DFT results

LuO$_{2}$ (lutetium oxide) in C2/m
functional: GGA-PBEsol
average volume per atom: 12 Å3/atom

Sc4Pd2AuIn in R-3m, (11-20) surface, 11.8 Å film
functional: GGA-PBEsol
E$_{surf}$: 1.2 J/m2

NbRh intermetallic in P4/mmm, Pt substituting for Rh, site fraction 1/16
functional: PET-OMat-S (machine-learned potential)
substitution energy: -0.6 eV

Mn$_{2}$AuS$_{4}$ (manganese gold sulfide) in Fd$\bar{3}$m, Ag substituting for Au, site fraction 1/4
functional: HSE
total magnetic moment per cell: 27.99 μ_B
maximum atom-resolved spin moment: 3.741 μ_B